Ge(110) surface with its remaining dangling bonds terminated by H, reaction InCl3(g) → InCl2* + Cl* (dissociative adsorption) at two bonded surface atoms (bare Ge and bare Ge), A = 1.36 nm² per surface cell by r²SCAN+rVV10 (remark: this method missed its lab check on barriers; a lower path may exist; no saddle was found; the barrier from the intact adsorbed state is unknown) -> activation barrier from the start of the path 0.00 eV
bare (111)-oriented copper surface, N atom (in C8H24N4Ta; bonded to 2 C and Ta; one of 4 alike) of the adsorbed product of the step Ta(NMe2)5 → Ta(NMe2)4* + NMe2*, surface concentration Γ = 1.14 nm⁻² by r²SCAN ΔSCF on r²SCAN+rVV10 geometries (remark: not checked against measurements; the product may have lower forms) -> initial-state part of the N 1s shift (relative to N bonded to 2 C and Ta in gaseous Ta(NMe2)5, a mean over 5 such atoms, after adding the adsorbate-free surface's work function) 2.84 eV
added rhodium atom in amorphous SiO2 of normal density made by bond switching, charge state +1, EF at midgap, averaged over the lowest-energy site of each cell by PBEsol on r²SCAN geometries (remark: not checked against measurements; the glass is a bond-switching model) -> E_sol vs. bulk Rh 4.76 eV, solution energy relative to an isolated Rh atom -1.91 eV
free-standing 1H-MoS2 monolayer with one top-face S monovacancy and a single F atom on the sheet, saddle-point configuration for penetration by r²SCAN+rVV10 (remark: bonds of the sheet break open; within the noise) -> 3rd highest harmonic wavenumber of the guest with the sheet frozen 87 cm⁻¹
near-interface V_Ga at HfO2/GaN(0001), d = 4.2 Å from interface 2 into GaN, (000-1) N-face of GaN abutting HfO2, NN: 4 N by HSE06 (remark: one site in one model; the defect moves or rebonds away from this site; includes a wider rearrangement of the stack; not converged with the cell's size; this method missed its lab check) -> disproportionation energy U_eff for 2 D^q → D^(q+1) + D^(q−1), q = +3 1.14 eV
B1 MgO, vacancy-assisted diffusion of substitutional S on O sites, path: the lowest for long-range travel, charge 0 by PBEsol (remark: a rival form or path lies close; not checked against measurements) -> ΔP_min, lowest principal value of the transition-state elastic dipole tensor less the orientational average of the ground-state one (P > 0 for expansion) 0.6 eV, ΔP2 (ΔP1 ≤ ΔP2 ≤ ΔP3), principal values of the saddle-point elastic dipole minus the orientation-averaged ground-state dipole, positive = expansive 3.4 eV, max. principal value of the migration dipole tensor, transition state minus orientational average of the ground state (> 0 for expansion) 22.0 eV
In2O3 in the amorphous phase, O atom (neighbours In at 2.07 Å (which has 5 O), In at 2.12 Å (5 O), In at 2.17 Å (6 O), In at 2.29 Å (5 O); 2.72 Å from the defect) at interstitial H (charge -1; as H on metal; nearest metals In at 1.7 Å, In at 3.1 Å, In at 3.1 Å, In at 3.2 Å and In at 3.5 Å) by LAK on r²SCAN geometries (remark: such values missed their lab check; a learned potential made the glass; usually not the lowest form at this charge; includes a lasting rearrangement of the glass) -> nuclear quadrupole coupling constant C_Q of ¹⁷O -2.92 MHz, electric field gradient asymmetry parameter 0.22
diffusion of the interstitial H in bulk IrAl by RPBE (remark: the same calculation in r2SCAN missed its lab check) -> E_mig 0.55 eV
an extra He atom in amorphous MoN, in one cell, at the highest saddle of the easiest endless path, with nearby atoms Mo 1.77, N 1.93, Mo 2.24 Å away by r2SCAN (remark: a learned potential made the glass; no mode is imaginary here, as the unstable one also moves the host) -> ν_min of the three He modes (host fixed) 148 cm⁻¹, rigid-host ν_vib(He) for the middle of the three modes 594 cm⁻¹, vibration frequency of the stiffest of the three helium modes in a static host 1149 cm⁻¹
additional S atom in a-W2N, one amorphous cell, energetically most favourable site, W 2.31 Å, W 2.37 Å, W 2.46 Å, W 2.47 Å, W 2.53 Å nearby by r2SCAN (remark: a most stable site has a host atom moved to another place, and a lower one may have been missed; a learned potential made the glass) -> ν_min of the three S modes (host fixed) 270 cm⁻¹, rigid-host ν_vib(S) for the middle of the three modes 394 cm⁻¹, vibration frequency of the stiffest of the three sulfur modes in a static host 460 cm⁻¹
an adlayer of OH on Al-terminated Ni2Al3(10-11), 1.21 nm² cell by r²SCAN+rVV10//rev-vdW-DF2 (remark: not checked against measurements; the surface itself rearranges) -> average formation energy per adsorbate at a coverage of 8.3 nm⁻², relative to gas-phase H2O and H2 -1.78 eV, average formation energy per adsorbate at a coverage of 12.4 nm⁻², relative to gas-phase H2O and H2 -1.74 eV
the reaction MoCp(CO)2(NO)* → Mo(CO)2(NO)* + (Cp)* on Mo(110) precovered with 9.1 NH per nm², 1.75 nm² cell by rev-vdW-DF2 (remark: this method missed its lab check on clean surfaces' barriers; the layer has a lower arrangement that the search missed; the layer rearranges into a higher form than its reference, and a lower one may exist; a lower path may have been missed; DFT didn't follow the whole path) -> transition-state energy relative to the adsorbed reactant 4.17 eV, TS energy vs. gas-phase reactant -1.01 eV
gas-phase ligand exchange between Rh(CH2CHCH2)(CO)2 and GeH4 to form RhH(CO)2 and GeH3CH2CHCH2 by CCSD(T)//ωB97X-D3(BJ) (remark: not checked against measurements) -> 298 K reaction enthalpy 132.9 kJ/mol
rutile TiO2, point defect Ir_Ti, total magnetic moment 2 μB for q = +3 and 3 μB for q = +2 by HSE06 (remark: the spin is unsure; depends on the cell's size; the host also self-traps holes; such barriers missed their lab check, and real ones can be far lower) -> classical hole capture barrier at charge +2 from the configuration coordinate diagram 0.02 eV, Marcus barrier for hole capture in charge state +2 0.02 eV
rutile-structured TiO2 with Ti-site C substitution (1 in 16 f.u.), stress-free, space group Cm, the ideal rutile cell's axes a ≤ b by PBEsol on r²SCAN+rVV10 geometries (remark: this method missed its lab check) -> electronic dielectric constant along a 6.61, high-frequency relative permittivity ε∞ in the b direction 6.69, optical permittivity ε∞ along c 7.85
amorphous In-Ga-O with In:Ga = 1:5, O atom (bonded to 1 In and 2 Ga; 3.73 Å from the defect) at an O vacancy with one H 2.2 Å away (charge -1; as H on metal; the missing O was bonded to 3 Ga; the metals nearest to the vacant site are Ga at 1.5 Å, Ga at 1.6 Å, Ga at 2.2 Å, In at 3.2 Å and Ga at 3.4 Å) by r2SCAN (remark: not checked against measurements; a learned potential made the glass; metals trap two of the electrons, and in HSE06 such forms are almost never as stable as charge +1; without the cell's charged background, about 0.2 eV higher per unit of positive charge; with the core hole its sign may differ) -> initial-state contribution to the O 1s binding energy shift from the average over O atoms in the defect-free film 0.30 eV, O 1s binding energy shift without final-state effects, relative to the same atom in the absence of the defect -0.02 eV